Simulation summary

DD-r2SCAN + one-dimensional multiphonon theory with HSE06 coupling run on 4H-carborundum, Ti interstitial defect, net spin 3 μB at charge +1 and 2 μB at charge 0 (remark: the spin is unsure; from an extrapolated curve; such values missed their lab check badly, and real capture can be far faster) finished: direct MPE electron capture cross section at 300 K (initial charge +1) = 6.1e-15 cm²